Computed values

YInNb$_2$O$_8$ (P2) by LDA (remark: doubtful: it includes the strain energy of another functional's geometry) -> mixing enthalpy with respect to P2/c InNbO$_4$ and P2/c YNbO$_4$ 26.64 meV/atom